{"formula": "gas-phase dissociative electron attachment e⁻ + BMe2(NEtMe) → BMe2 + NEtMe⁻", "xc": "r2SCAN-D4//ωB97X-D3(BJ)", "remark": "not checked against measurements", "thermochemical threshold energy at 0 K [eV]": 4.34}
{"formula": "gas-phase reaction MoO2Cl2(py) → MoO2Cl2 + pyridine", "case": "py: pyridine", "xc": "PBE0-D3(BJ)", "remark": "this method missed its lab check", "bond dissociation enthalpy at 298 K [kJ/mol]": 75.0, "reaction entropy at 298 K and 1 bar [J/(mol K)]": 166}
{"formula": "polar orthorhombic (Pca21) ZrO2 with Sc on 6.25% of the cation sites and F on 3.12% of the anion sites", "case": "stress-free, one quasi-random Zr30Sc2O62F2 cell", "xc": "r2SCAN+rVV10", "effective coordination number of F": 2.9, "mean bond length of F [Å]": 2.218}
{"formula": "Ru(EtCp)2 adsorbed on bare Ni(111)", "case": "coverage 1.20 per nm², intact", "xc": "r2SCAN+rVV10", "remark": "this method missed its lab check; partly dissociated, with a bond stretched by over 18%", "adsorption energy (negative if bound) [eV]": -1.44}
{"formula": "pristine Mo(110)", "case": "O atom (in OH; bonded to H, and to 3 Mo of the surface; one of 2 alike) of reacted H2O2 (split into 2 × OH (on Mo)), areal coverage of 0.89 per square nanometer", "xc": "PBEsol ΔSCF on r2SCAN+rVV10 geometries", "remark": "not checked against measurements; other products may be lower", "core-level O 1s binding-energy shift (relative to O bonded to H and O in gaseous H2O2, after adding the adsorbate-free surface's work function) [eV]": -3.73}
{"formula": "Co_n cluster (n = 3) on Si(100)-(2×1) precovered with one NH₂ + H pair per dimer, all NH₂ on a single side of the dimer row", "case": "putative ground state, reactive adsorption included", "xc": "rev-vdW-DF2", "remark": "the same calculation in r2SCAN+rVV10 missed its lab check; may include a change of the surface itself; an atom lies within the surface; it reacts with the surface, and a lower structure may well be missing", "energy per atom relative to the bulk metal [eV]": 0.91, "binding energy per atom against free atoms (positive if bound) [eV]": 4.26}
{"formula": "amorphous SiO₂ with 4.1×10¹⁴ OH/cm²", "case": "tetrakis(dimethylamido)hafnium adsorbed on a full inhibitor layer of butyl(dimethylamino)dimethylsilane (bound by SiMe2(nBu)(NMe2) + H* → SiC6H15* + C2H7N; 2.1 per nm²), 1.45 nm² supercell", "xc": "transition-state theory on HSE06-D3(BJ)//r2SCAN+rVV10", "remark": "not checked against measurements; one patch of a glass that a learned potential made; the slab has a lower form; with estimated vibrations", "Arrhenius activation energy of molecular desorption (250 °C) [eV]": 0.80, "log10 of the rate constant of molecular desorption in s⁻¹ (150 °C)": 9.6, "log10 of the rate constant of molecular desorption in s⁻¹ (250 °C)": 11.4, "log10 of the rate constant of molecular desorption in s⁻¹ (350 °C)": 12.6}
{"formula": "Cu substituting for Al at the Σ11 (113)[1-10] symmetric tilt grain boundary in L12 Al3Sc", "case": "one solute atom per 1.11 nm²", "xc": "r²SCAN", "remark": "not checked against measurements", "segregation energy from a substitutional site in bulk Al3Sc (negative if bound) (most stable site) [eV]": 0.11}
{"formula": "a free-standing (111) film of 5 cation layers cut from non-polar orthorhombic (Pbcn) HfO2", "case": "indexed on a 4.9 × 5.7 × 5.2 Å cell, at +1.5% biaxial strain, bare", "xc": "r2SCAN+rVV10", "remark": "not checked against measurements", "in-plane stress along the cell's 7.25 Å edge (of the equally strained bulk crystal, positive if tensile) [GPa]": 5.62, "in-plane stress perpendicular to the cell's 7.25 Å edge (of the equally strained bulk crystal, positive if tensile) [GPa]": 4.68, "in-plane shear stress magnitude along the cell's 7.25 Å edge (of the equally strained bulk crystal) [GPa]": 0.58, "surface stress along the cell's 7.25 Å edge (positive if tensile) [N/m]": 1.09, "surface stress perpendicular to the cell's 7.25 Å edge (positive if tensile) [N/m]": 1.10, "magnitude of the shear surface stress along the cell's 7.25 Å edge [N/m]": 0.61}
{"formula": "ZrO₂ in the polar orthorhombic Pca2_1 structure doped with Sn at 6.25% of cation sites and containing uncompensated O vacancies at 1.56% of O sites", "case": "at zero stress, single quasirandom Zr₃₀Sn₂O₆₃ supercell without domain walls, tensor axes: 1 long axis, 3 along P (P = 0 in fluorite)", "xc": "r²SCAN", "remark": "not checked against measurements", "piezoelectric constant d33 [pm/V]": -1.7, "piezoelectric constant d31 [pm/V]": -6.0, "piezoelectric constant d32 [pm/V]": -3.5, "piezoelectric constant d15 [pm/V]": -5.7, "piezoelectric constant d24 [pm/V]": 8.3, "piezoelectric constant d33,f of a clamped film (along c) [pm/V]": -4.19}
{"formula": "O vacancy close to the interface between Al₂O₃ and 4H-SiC(0001)", "case": "interface 2 between 4H-SiC (C face, (0001̄)) and amorphous Al₂O₃, 5.3 Å into the Al₂O₃, 3 Al nearest neighbours", "xc": "HISS", "remark": "one site in one model; not converged with the cell's size; a lower structure may be missing; the same calculation in HSE06 missed its lab check", "effective correlation energy U (charge +1) [eV]": -0.92}
{"formula": "gaseous Mo(PH3)", "case": "name: (phosphine)molybdenum", "xc": "ωB97M-V//ωB97X-D3(BJ)", "remark": "a species has a lower, rearranged form", "ground-state spin multiplicity": 7}